LAK on r2SCAN geometries gives an In atom (neighbours O at 2.11, 2.15, 2.17, 2.17, 2.21 and 2.34 Å; nearest metal Zn at 3.06 Å; 5.49 Å from the defect) at an O vacancy holding one H (charge 0; as H on metal; the missing O was bonded to 1 In and 3 Zn; nearest metals In at 1.6 Å, Zn at 2.2 Å, Zn at 2.3 Å, Zn at 3.0 Å and In at 3.2 Å) in amorphous InGaZnO4 (remark: a learned potential made the glass; it may ionize in a larger cell; this form is never the stable one in HSE06) a N_s↑ − N_s↓ in the atom's PAW sphere of 0.006 electrons, a n_p↑ − n_p↓ within the atomic PAW sphere of 0.003 electrons and a d contribution to the atomic spin moment inside the PAW sphere of 0.001 electrons.